Computed values

| Compound | Symmetry | Case | Functional | Remark | A_iso(²⁵Mg) [MHz] | Anisotropic ²⁵Mg hyperfine coupling constant b (A∥ = a + 2b) [MHz] |
|---|---|---|---|---|---|---|
| MgO | Fm-3m | Al on Mg's site next to Ti on Mg's site, charge +1, spin 1, about C2v symmetry, nucleus: Mg with 6 O at 2.09 to 2.30 Å, 2.98 Å from the atom with the most spin, mean of 2 alike | DD-PBE0 on HSE06 geometries | the isotropic part lacks core polarization | 0.37 | -0.20 |